Within r2SCAN+SOC, trigonal Ti₃Ru₃C₂N₄ in P3m1 is found to have a volume of 10 Å³/atom.
tetragonal CaTaNO₂ in I4/mcm was studied in MACE-MPA-0+D3(BJ) (machine-learned potential), where its formation energy equals -2.6 eV/atom.
tetragonal KGeO₃ in P4mm (lattice fixed to that of KSnO₃) was studied in HSE06, where its calculated band gap equals 0.0 eV.
Within PBEsol, tetragonal BeCuSn₂As₄ in I-42m is found to have a lowest optical phonon at the zone centre (negative if imaginary) of 67.32 cm⁻¹.
orthorhombic TiSi₃C₄ in Amm2 (+2.25% axial strain along [010] at fixed cross-section) was studied in HSE06, where its calculated smallest direct gap equals 2.442 eV.
monoclinic Sn₅Se₇ in C2/m was studied in LDA, where its density of states within about 0.4 eV of the Fermi level equals 0.320 states/eV per atom.
Within LDA, trigonal Cd₄SSe₂Te in P3m1 is found to have a volume of 27 Å³/atom.
Within GAM, tetragonal Cs₅AgO₂Te in P4/mmm (remark: doubtful) is found to have a mean electronic relative permittivity of 3.727 and a long-wavelength refractive index (mean over directions) of 1.931.
Within HSE06, rhombohedral InSbGeTe₄ in R3m (-1% (0001) biaxial strain) is found to have a calculated smallest direct gap of 1.032 eV.
Within rigid-ion Morse (force field), tetragonal Sr₃Cr₂O₆ in I4/mmm is found to have a volume of 14 Å³/atom.
tetragonal Ba₂CaSiO₅ in P-42m was studied in r2SCAN, where its mean electronic relative permittivity equals 3.300, its long-wavelength refractive index (mean over directions) equals 1.817 and its birefringence (extraordinary less ordinary index) equals -0.005.
hexagonal ZrAuCu in P-6m2 was studied in MACE-MPA-0 (machine-learned potential), where its formation energy equals -0.4 eV/atom.
Within HSE06, cubic MgHfIrAl in F-43m is found to have a highest zone-centre vibration of the computed cell of 370.8 cm⁻¹.
Within HSEsol, GeSiO4 in Cmmm (-3% biaxial strain in the (001) plane, other dimensions held) is found to have a calculated band gap of 6.1 eV.
Within LDA, K3Al2GaSb3H3 in Cm (remark: doubtful) is found to have a hole mass (harmonic mean over directions) of 0.219 m_e.
LaY2F3At6 in Cm was studied in optB88-vdW, where its calculated band gap equals 2.0 eV.
Within rVV10, monoclinic MgZnHgCl₆ in Cm is found to have a shear modulus (Hill average) of 9.56 GPa, a Young's modulus (Hill average) of 25.59 GPa, a highest zone-centre vibration of the computed cell of 295.9 cm⁻¹, an energy of mixing from MgHg2Cl6 and MgZn2Cl6 in the C2/m structure of 7.430 meV/atom and a Poisson's ratio (Hill average) of 0.338.
Within PBEsol, trigonal AlSc₂In₃N₆ in P3m1 is found to have an elastic constant C33 of 392.5 GPa, an elastic constant C44 of 100.9 GPa, a Poisson's ratio (Hill average) of 0.259, a longitudinal speed of sound in a polycrystal of 7.309 km/s, a transverse speed of sound in a polycrystal of 4.166 km/s and an elastic Debye temperature of 612.7 K.
Al2In2N2PAs in Cm was studied in r2SCAN, where its volume equals 18 Å³/atom.
Sr2CdAsSb in Cmc21 was studied in r2SCAN, where its formation energy equals -1.1 eV/atom.
Within LDA, orthorhombic ordered MoGe₀.₅Si₁.₅ in Amm2 is found to have a density of states within about 0.2 eV of the Fermi level of 0.100 states/eV per atom.
Within r2SCAN+rVV10, cubic Cr₃Si in Pm-3n (-3% (111) biaxial strain) is found to have a density of states within about 0.2 eV of the Fermi level of 0.614 states/eV per atom, an energy relative to the unstrained cell of 36.27 meV/atom and a mean in-plane stress, positive in tension of -18.14 GPa.
Within PBEsol, orthorhombic Ga₂Al₂PN₃ in Pmm2 is found to have a bulk modulus of 150 GPa.
Within PET-OMAD-S (machine-learned potential), trigonal Ba₃Al₂MoO₉ in P-3m1 (at 4 GPa) (remark: without LO-TO splitting) is found to have a highest zone-center phonon frequency of 745 cm-1.